First-principles data

Crystal & Symmetry & Theory & Result \\
\hline
Tc3Si & C2/m & PBEsol & energy of formation -0.36 eV/atom \\
Ga$_3$MgAs$_3$Te & R3m & r2SCAN+rVV10 & density 4.87 g/cm³; energy above competing phases 128 meV/atom; cohesive energy 3.28 eV/atom \\